crystal	symmetry	theory	remark	result
tetragonal Zn2GaSiAs4	I-42m	r2SCAN	-	modulus of rigidity (G) 27.8 GPa; Young's modulus 73.8 GPa; Poisson's ratio 0.33; density 5.01 g/cm3; bulk modulus 71.9 GPa; Ranganathan–Ostoja-Starzewski anisotropy index 1.1
Ta5WAs2	Immm	r2SCAN	-	Ta 5d orbital occupancy per atom 4.0; centroid of the occupied Ta 5d PDOS (EF = 0) -2.41 eV; W 5d orbital occupancy per atom 4.9; centroid of the occupied W 5d PDOS (EF = 0) -2.25 eV; As 4s orbital occupancy per atom 1.5; centroid of the occupied As 4s PDOS (EF = 0) -12.25 eV
cubic Er4Ir7Ge6	Im-3m	r2SCAN	metallic, and in good metals electrons carry most of the heat	B/G 1.64; vl 4.78 km/s; speed of sound (transverse waves) 2.77 km/s; Debye sound velocity vD 3.07 km/s; Debye temperature 357 K; κL,min 0.87 W/mK
KCu5V3O13	P-1	r2SCAN shifted to the HSE06 gap	-	long-wavelength refractive index 2.14; high-frequency dielectric constant 4.60; index of refraction at 589 nm 2.23; zero-frequency electronic birefringence Δn(0) 0.131; birefringence at 589 nm 0.139; Abbe number Vd 16
tetragonal Ca2ZrIr4Ge3	P-4m2	r2SCAN	-	NN Ir–Ge separation 2.47 Å; NN Zr–Ir separation 2.62 Å; NN Ca–Ge separation 3.16 Å
AgCd2InS4	Cm	r2SCAN+rVV10	-	modulus of rigidity (G) 14.5 GPa; Young's modulus 40.2 GPa; Poisson's ratio 0.39; density 4.85 g/cm3; bulk modulus 58.9 GPa; Ranganathan–Ostoja-Starzewski anisotropy index 0.21
trigonal AcGaAlH	P3m1	r2SCAN	-	me* in the ab plane 0.66 m_e; electron effective mass along the c axis 0.17 m_e
monoclinic MgP4	P2_1/c	r2SCAN	-	average net Bader charge per Mg atom 1.65 e; average net Bader charge per P atom -0.41 e
trigonal LaYPt2Si2	P-3m1	r2SCAN	-	imaginary part of the interband dielectric function at 3 eV 6.7; imaginary part of the interband dielectric function at 5 eV 7.0
rhombohedral Sc2MgRh4Zn	R-3m	r2SCAN	-	perceptual lightness L* 76; CIE 1976 a* coordinate 1; b* 3; CIELAB chroma 3
tetragonal CaPdGa5	P4/mmm	r2SCAN	-	real part ε1 of the complex permittivity for 633 nm light -15; imaginary permittivity ε″ at 633 nm 29
tetragonal Sn5Te4Se	I4/mmm	r2SCAN+rVV10	-	imaginary part of the interband dielectric function at 3 eV 16; imaginary part of the interband dielectric function at 5 eV 2.3
InNpO4	Cmmm	r2SCAN+U	-	NN Np–O separation 2.05 Å; NN In–O separation 2.12 Å
rhombohedral Sc3Hf5N8	R-3m	r2SCAN	-	daylight transmittance of a 10 nm film 83 %; hyperbolic spectral bandwidth Δ(ħω) 0.00 eV; interband ε2 averaged over 800–2500 nm 5.1
KTlPuBr6	P-31c	r2SCAN+U	-	calculated minimum direct band gap 0.89 eV; calculated band gap including spin-orbit coupling 1.02 eV
monoclinic BaFeN2	C2/c	r2SCAN	-	second-order elastic constant C46 3.4 GPa